First-principles data

crystal  method  remark  result
amorphous Al2O3–HfO2 (60 mol% Al2O3, 40 mol% HfO2)  r²SCAN+rVV10  a learned potential made the glass  harmonic heat capacity (500 K) 0.611 J/(g K); harmonic heat capacity (600 K) 0.641 J/(g K)
amorphous SiO2–SrO (85 mol% SiO2, 15 mol% SrO)  r²SCAN+rVV10  a learned potential made the glass; this method failed its lab check; its conductivities tend to be low  Allen-Feldman thermal conductivity (600 K) 0.961 W/(m K)